Computed values

We ran harmonic transition-state theory on rev-vdW-DF2 on CHCCC* dissociation into CCC* and CH* on the Al-terminated θ-CuAl2(001) surface (remark: this method missed its lab check on barriers; the surface itself rearranges) and found that its log10 of the forward rate constant in s⁻¹ at 200 °C is -3.9, its log10 of the forward rate constant in s⁻¹ at 300 °C is -0.9, its log10 of the forward rate constant in s⁻¹ at 400 °C is 1.2 and its log10 of the reverse rate constant in s⁻¹ at 300 °C, per site at unit coverages is 0.2.